Simulation summary

Calculations on substitutional W on the Ir site at the Σ3 (111)[11̄0] symmetric tilt grain boundary of CsCl-type IrAl (Ir-site substitution at the loosest site, GB area per solute 0.62 nm²) with r2SCAN (remark: not checked against measurements) yield a segregation energy from a substitutional site in bulk IrAl (negative if bound) of 0.37 eV.